* 2H-AlN, Ge_Al–H_i complex, charge -1, spin 1/2, about Cs symmetry, nucleus: N with 3 Al at 1.85 to 1.87 Å and 1 Ge at 2.10 Å, 2.1 Å from the atom with the most spin: r2SCAN on HSE06 geometries (remark: this charge is never the stable one) ¹⁴N quadrupole coupling constant e²qQ/h 1.14 MHz, net spin within the atom's Voronoi cell 0.136 electrons
* wurtzite GaN [P6_3mc], point defect Ir_Ga, charge +1, spin 1/2, about Cs symmetry, nucleus: N with 1 Ir at 1.97 Å and 3 Ga at 1.98 to 1.99 Å, 1.97 Å from the atom with the most spin: r2SCAN on HSE06 geometries ¹⁴N quadrupole coupling constant e²qQ/h 2.56 MHz, net spin within the atom's Voronoi cell 0.061 electrons
* beta-Si3N4, C_Si–Hf_Si complex, charge -3, spin 1/2, about C1 symmetry, nucleus: N with 3 Si at 1.69 to 1.81 Å, 2.67 Å from the atom with the most spin: r2SCAN on HSE06 geometries ¹⁴N quadrupole coupling constant e²qQ/h -2.13 MHz, net spin within the atom's Voronoi cell 0.031 electrons
* BN [F-43m], Mg on B's site next to Mg on B's site, charge -1, spin 1/2, about C2v symmetry, nucleus: N with 2 B at 1.46 Å and 2 Mg at 1.86 Å, with the most spin: HSE06 (remark: the sign means little, as η is near 1) ¹⁴N quadrupole coupling constant e²qQ/h -3.62 MHz, quadrupolar asymmetry parameter η_Q 0.94
* c-In2O3, N_O–Va_In complex, charge +1, spin 1/2, on the In site with 6 O at a mean 2.19 Å, about C1 symmetry, nucleus: N with 2 O at 1.36 to 1.37 Å, part of the defect and with the most spin: r2SCAN on HSE06 geometries (remark: this charge is never the stable one) ¹⁴N quadrupole coupling constant e²qQ/h 5.06 MHz, net spin within the atom's Voronoi cell 0.698 electrons
* rocksalt MgO, N_O–Va_Mg complex, charge +1, spin 1, about Cs symmetry, nucleus: N with 1 O at 1.30 Å and 1 Mg at 2.17 Å, part of the defect and with the most spin: r2SCAN on HSE06 geometries ¹⁴N quadrupole coupling constant e²qQ/h 2.84 MHz, net spin within the atom's Voronoi cell 1.369 electrons
* rutile SnO2, N_O–N_O complex, charge 0, spin 1, about C2h symmetry, nucleus: N with 3 Sn at 2.10 to 2.11 Å, part of the defect and with the most spin, mean of 2 alike: r2SCAN on HSE06 geometries ¹⁴N quadrupole coupling constant e²qQ/h 4.25 MHz, net spin within the atom's Voronoi cell 0.919 electrons
* HfSiO4 [I41/amd], N on O's site next to Si on Hf's site, charge -2, spin 1/2, about C1 symmetry, nucleus: N with 2 Si at 1.65 to 1.68 Å and 1 Hf at 2.15 Å, part of the defect, 1.68 Å from the atom with the most spin: DD-PBE0 on HSE06 geometries (remark: the sign means little, as η is near 1) ¹⁴N quadrupole coupling constant e²qQ/h -1.07 MHz